Compound & System & Functional & Remark & Isotropic ⁶⁹Ga hyperfine coupling a [MHz] & Axial ⁶⁹Ga hyperfine coupling b (A∥ = a + 2b) [MHz] \\
\hline
β-Ga2O3 & N–N complex (N_O–N_O), charge -1, spin 1/2, on the O site with 3 Ga at a mean 1.87 Å and the O site with 3 Ga at a mean 1.87 Å, about C2h symmetry, nucleus: Ga with 1 N at 1.90 Å and 5 O at 1.97 to 2.15 Å, 1.9 Å from the atom with the most spin, mean of 2 alike & r2SCAN on HSE06 geometries & this charge is never the stable one; the isotropic part lacks core polarization; in a test radical the isotropic part was over 25% off the all-electron value & -87.6 & 2.00 \\